DFT results

adsorbed HCHO on the ruthenium (0001) surface already bearing 1.9 methylcyclopentadienyl groups per square nanometer (lateral cell area: 1.59 nm²) was studied in rev-vdW-DF2, where its d(C_ads–Ru_surf), shortest equals 2.29 Å, its d(O_ads–Ru_surf), shortest equals 2.06 Å, its max. C-H bond length (adsorbate) equals 1.16 Å and its C–O bond distance in the adsorbate equals 1.34 Å.